First-principles data

crystal, system, method, remark, vertical level above valence band of Ge (charge 0 to -1) [eV], vertical level above valence band of Ge (charge -1 to 0) [eV], mass-weighted displacement ΔQ between the charge states (0/-1) [amu^½ Å]
O dangling bond with a single Ge back-bond near the GeO2/Ge(110) interface, distance from interface 1 into the amorphous GeO2: 1.6 Å, HSE06, one site in one model; the defect moves or rebonds away from this site; a nearby site is lower; a lower state of another sort isn't counted; its rebonding leaves an atom further out short of a bond; this method missed its lab check; includes rebonding, 0.34, -0.26, 16.1